Compound & Space group & System & Theory & Remark & Result \\
\hline
rock-salt MgO & - & N_O defect & DD-RSH-CAM & this method missed its lab check on levels & E_ZPL (electron capture, initial charge 0) 4.59 eV; relaxation energy for electron capture in charge state 0 1.40 eV; average phonon energy ⟨ħω⟩ for electron trapping at a defect of charge 0 72 meV; lower-bound estimate of the Huang–Rhys parameter S for electron trapping in charge state 0 19.5; classical barrier for nonradiative electron capture in the 0 charge state 1.82 eV; peak emission energy Eem for electron capture at charge 0 (if radiative) 3.19 eV \\
Ni₃Si₂ & Cmcm & - & r2SCAN+rVV10//rev-vdW-DF2 & - & enthalpy of formation at 298 K (harmonic approximation) -0.514 eV atom⁻¹ \\
α-cristobalite SiO₂(101) terminated by 4.9 non-geminal single silanol groups per nm² & - & reaction O-Hf(MeCp)2(OMe)* + H → O-Hf(MeCp)2* + MeOH (ligand's removal by a hydrogen atom; following O-H* + Hf(MeCp)2Me(OMe) → O-Hf(MeCp)2(OMe)* + CH4; the grafted Hf is bonded to one O of the surface), surface cell area 1.63 nm² & rev-vdW-DF2//r2SCAN+rVV10 & not checked against measurements & overall reaction energy, from separated reactants to separated products -0.09 eV \\
low-density a-InGaZnO₄ (ρ = 5.24 g/cm³) & - & O atom (of those within 4 Å) whose 1s level changes most at an O vacancy (charge +2) & LAK on r2SCAN geometries & such values missed their lab check; a learned potential made the glass; some sites aren't minima in HSE06; most sites include a lasting rearrangement of the glass & 32-site mean of the magnitude of C_Q = eQV_zz/h for O-17 4.16 MHz; smallest magnitude of C_Q = e²qQ/h for ¹⁷O among 32 sites 1.81 MHz; highest absolute value of C_Q(¹⁷O) across 32 sites 6.61 MHz; 1σ dispersion in the magnitude of C_Q (e²qQ/h) for ¹⁷O over 32 sites 1.38 MHz; absolute value of C_Q(¹⁷O), averaged over the 3 sites with 1 Ga + 2 Zn coordination 5.24 MHz; size of the quadrupole coupling C_Q of ¹⁷O (mean over the 3 sites where it's bonded to 2 In, 1 Ga and 1 Zn) 2.73 MHz \\
gaseous MoClBr4 & - & name: tetrabromochloromolybdenum & binary-encounter-Bethe (BEB) theory on Hartree-Fock orbitals with an ωB97M-V threshold & not checked against measurements; its ionization threshold is unsure; Hartree-Fock's electronic state may differ from DFT's & σ_ion (total, electron impact, 70 eV) 21.8 Å²; σ_ion (total, electron impact, 100 eV) 20.7 Å²; σ_ion (total, electron impact, 200 eV) 15.8 Å²; σ_ion (total, electron impact, 500 eV) 9.04 Å²; σ_ion (total, electron impact, 1000 eV) 5.41 Å² \\
16-formula-unit anatase TiO₂ cell containing 2 B_Ti and 1 oxygen vacancy (V_O) & - & lowest in energy of the arrangements tried, cell shape and volume relaxed & HSE06 on r2SCAN+rVV10 geometries & the same calculation in r2SCAN+rVV10 missed its lab check; these methods wrongly put other TiO2 phases below rutile & energy difference ΔE relative to the rutile structure -56.0 meV per formula unit \\
Hf₀.₅Zr₀.₅O₂ on Si(001) with an interfacial SiO₂ layer & - & O atom (bonded to 2 Si at 1.59 to 1.67 Å with an angle of 139°; 3.5 Å from the defect's centre; 0.8 Å into the amorphous SiO2 from the Si/SiO2 interface at the channel's lower face) at a Si dangling bond (backed by three Si) (charge -1; 0.4 Å into the Si from the Si/SiO2 interface at the channel's lower face) in a stack & HSE06 ΔSCF & atoms' shifts narrowly missed their lab check; one small model of the interface & O 1s XPS peak shift on the binding-energy scale, measured from the mean position inside the defect-free amorphous SiO₂ covering the top of the channel -1.24 eV \\
Fe & Im3̄m & [100] tensile deformation with full transverse and shear relaxation & r2SCAN & not checked against measurements; functionals differ widely for this metal & engineering strain at the peak of the tensile stress–strain curve 15 % \\
the reaction C2H5* → CH3* + CH2* on Mo(110) & - & - & harmonic transition-state theory on RPBE//rev-vdW-DF2 & - & base-10 logarithm of the forward reaction rate constant in s⁻¹ at 200 °C 1.4; base-10 logarithm of the forward reaction rate constant in s⁻¹ at 300 °C 3.7; base-10 logarithm of the forward reaction rate constant in s⁻¹ at 400 °C 5.3; log₁₀(k_−1/s⁻¹), reverse step, per site with θ = 1 for each reacting adsorbate, T = 300 °C -1.0 \\
clean TiN(100) slab & - & C atom (in C4F5; bonded to 2 C and F) of reacted hexafluorobutadiene (split into C4F5 (on Ti) and F (on Ti)), at a coverage of 0.86/nm² & r2SCAN ΔSCF on r2SCAN+rVV10 geometries & not checked against measurements; other products may be lower & core-level C 1s binding-energy shift (relative to C bonded to 2 C and F in gaseous C4F6, after adding the adsorbate-free surface's work function) -4.03 eV; initial-state part of the C 1s shift (relative to C bonded to 2 C and F in gaseous C4F6, after adding the adsorbate-free surface's work function) -1.68 eV; final-state (screening) part of the C 1s shift (relative to C bonded to 2 C and F in gaseous C4F6, after adding the adsorbate-free surface's work function) -2.35 eV \\
gas-phase DEA channel CF₃NO + e⁻ → CF₃ + NO⁻ & - & parent molecule: trifluoronitrosomethane & B2GP-PLYP-D3(BJ)//ωB97X-D3(BJ) & not checked against measurements & thermochemical reaction threshold ΔE(0 K) 1.45 eV \\
(111)-oriented SrTiO₃/CaTiO₃ perovskite superlattice & - & 1 and 1 cation planes in turn, stress-free, space group Pmn21, pseudocubic axes a ≤ b ≤ c & r2SCAN+rVV10 & not checked against measurements; the cell is polar, so this may be a frozen ferroelectric's response; omits the quantum motion that keeps real SrTiO3 non-polar & point-charge polarization with formal ionic charges 8.8 μC cm⁻² \\
gaseous HfCp2(OMe) & - & name: bis(cyclopentadienyl)(methoxo)hafnium & PBE0-D3(BJ)//ωB97X-D3(BJ) & not checked against measurements; more diffuse functions might bind the anion more; the ion is at best metastable & adiabatic electron affinity -0.02 eV; anion VDE 0.05 eV \\
gaseous BMeBr & - & name: bromo(methyl)boron & B2GP-PLYP-D3(BJ)//ωB97X-D3(BJ) & - & first adiabatic ionization energy 6.58 eV \\
Zn at the Σ11 (113)[11̄0] STGB in fcc Rh & - & substituted for Rh, areal solute concentration 2.78 atoms/nm² & LAK + Landauer transport & the same calculation in r2SCAN missed its lab check on pure metals' clean boundaries; may not be converged & excess specific resistance relative to the clean boundary 0.117 fΩ m²; AR 0.303 fΩ m²; mean electron reflectance 42.0 %; Landauer conductance divided by cross-sectional area 1.385 ×10¹⁵ S/m² \\
Lu,Ta co-doped antipolar orthorhombic Pbca ZrO₂ with 12.5% Lu and 12.5% Ta on the cation sites & - & zero stress, one Zr₂₄Lu₄Ta₄O₆₄ special quasirandom structure (SQS) & r2SCAN+rVV10 & - & mean Lu charge state from Bader partitioning, positive for electron loss 2.22 e; mean Zr charge state from Bader partitioning, positive for electron loss 2.69 e; mean Ta charge state from Bader partitioning, positive for electron loss 3.04 e; mean O charge state from Bader partitioning, positive for electron loss -1.34 e \\
reaction Al(CH3)(Cp)* → Al(Cp)* + CH3* on Al/Co-terminated CoAl(110) & - & - & RPBE//rev-vdW-DF2 & - & ETS − EIS, with the adsorbed reactant as initial state 1.37 eV \\
0°-aligned WS₂/WS₂ bilayer (bottom layer AbA, top layer BcB) & - & at 2 GPa vertical pressure, sites listed from the bottom up, capitals for anions & optB86b-vdW & not checked against measurements & electrostatic potential of the top vacuum region relative to the bottom one -86.6 mV; ω_shear (rigid layers) 22.8 cm⁻¹; rigid-layer compressional mode frequency 39.2 cm⁻¹; ΔEVB at K (two highest valence bands) 99 meV; avg. ESP at upper-layer atoms minus avg. ESP at lower-layer atoms -85.1 mV \\
Al₃Pt₂ & P3̄m1 & Cl substituting for Al in an off-center position, Wyckoff position 1a of Al & RPBE & not checked against measurements & ΔEf relative to the most stable Cl site (Pt-rich limit set by E_f = 0 for a native defect) 0.31 eV; ΔEf relative to the most stable Cl site (Al-rich limit set by E_f = 0 for a native defect) 3.66 eV; ΔEf relative to the most stable Cl site (midpoint chemical potentials) 1.71 eV \\
hydrogen interstitial close to the amorphous HfO₂/amorphous In₃GaZn₂O₈ interface & - & 3.0 Å from interface 1 in a-In₃GaZn₂O₈, bonded to 1 O for q = +1 and to 1 Hf + 1 Zn for q = -1 & TASK & one site in one model; shallow levels aren't counted & q for E_VBM ≤ EF ≤ E_CBM in a-In₃GaZn₂O₈ 1 e \\
bare Ru(0001) & - & reaction C4H9S* → C4H8 + SH* at a full inhibitor layer of butanethiol (bound by BuSH → C4H9S* + ½ H2; 5.7 per nm²), 1.57 nm² cell & optB88-vdW//r2SCAN+rVV10 & r2SCAN+rVV10 missed its lab check on layers' densities and losses; the product isn't quite the equation's & energy of reaction to the adsorbed products 0.66 eV; reaction energy to the separated products 1.29 eV \\
MoSi2 & I4/mmm & Ru on Mo's site at the stacking fault on (110), with a shift of 1/4[1-11] & RPBE on r2SCAN geometries & not checked against measurements & segregation energy at the site closest to the fault plane (negative = bound) -0.088 eV \\
the gas-phase reaction HfCl3(O2CH) → HfHCl3 + CO2 & - & - & r2SCAN-D4//PBE0-D3(BJ) & not checked against measurements & ΔH_rxn at 298 K 175.0 kJ/mol \\
added fluorine atom in amorphous TiN & - & in one simulation cell, at the energetically most favorable site, 2.06, 2.12 and 2.20 Å from neighboring Ti atoms & r2SCAN & a learned potential made the glass & F net atomic charge (Bader partitioning) -0.82 e; rough estimate of the partial volume of fluorine 5.3 Å³; largest single-atom displacement in the host matrix (species: Ti) 1.15 Å \\
gas-phase ion-pair formation e⁻ + SnMe2Cl2 → SnMeCl2⁻ + CH3⁺ + e⁻ & - & - & ωB97M-V//ωB97X-D3(BJ) & not checked against measurements & thermochemical reaction threshold ΔE(0 K) 9.52 eV \\
gas-phase DEA channel InF₃(thf) + e⁻ → InF₂(thf)⁻ (weakly bound fragment complex) + F & - & thf: tetrahydrofuran & B2GP-PLYP-D3(BJ)//ωB97X-D3(BJ) & not checked against measurements & thermochemical reaction threshold ΔE(0 K) 2.06 eV \\
amorphous HfO₂ with 6.7 OH/nm² & - & dimethylbis(methylcyclopentadienyl)hafnium adsorbed on a full inhibitor layer of (dimethylamino)trimethylsilane (bound by SiMe3(NMe2) + H* → SiC3H9* + C2H7N; 2.5 per nm²), 1.19 nm² surface unit cell & transition-state theory on ωB97M-V//r2SCAN+rVV10 & not checked against measurements; one patch of a glass that a learned potential made; with estimated vibrations & Arrhenius activation energy of molecular desorption at 250 °C 0.78 eV; log10[k_des,mol (s⁻¹)] at 150 °C 9.0; log10[k_des,mol (s⁻¹)] at 250 °C 10.8; log10[k_des,mol (s⁻¹)] at 350 °C 12.0 \\
S substituting for Cu at the coincidence interface of Al-terminated θ-CuAl2(001) with TiN(001) & - & one solute atom per 0.72 nm², with TiN strained 0.3% and 0.3% to fit a 1:4 surface-cell match at 0° rotation & RPBE & the same calculation in r2SCAN missed its lab check; an idealized interface, with no sites tried inside the TiN & effect of solute on work of separation, per solute atom, Rice-Wang (positive = cohesion-enhancing, negative = embrittling), TiN-side fracture surface carrying the solute -0.15 eV \\
the gas-phase ligand exchange Rh(CH2CHCH2)3 + BH3 → RhH(CH2CHCH2)2 + BH2CH2CHCH2 & - & - & r2SCAN-D4//ωB97X-D3(BJ) & not checked against measurements; a lower saddle may exist & ΔHTS (298 K, singlet, step 2 of 2, vs. separated reactants) -32.1 kJ/mol \\
Ru₂B₃ & P6₃/mmc & monocrystalline, zero surface specularity, mean over crystallographic orientations & r2SCAN + a Boltzmann size-effect model & not checked against measurements; its bulk resistivity comes from a calculation that missed its lab check & thin-film resistivity at 295 K and 5 nm thickness 20.6 μΩ cm; thin-film resistivity at 295 K and 10 nm thickness 13.5 μΩ cm; thin-film resistivity at 295 K and 20 nm thickness 9.56 μΩ cm; thin-film resistivity at 295 K and 50 nm thickness 7.06 μΩ cm \\
amorphous In-Ga-Zn oxide (In:Ga:Zn = 1:1:2) & - & In atom (bonded to 4 O at 2.04 to 2.13 Å), defect-free, quenched sample 1 & LAK on r2SCAN geometries & such values missed their lab check, which had only other elements; a learned potential made the glass & C_Q(¹¹⁵In) -265 MHz \\
W & Im-3m & - & LAK & not checked against measurements & ρλ at constant λ 10.2 ×10⁻¹⁶ Ω m² \\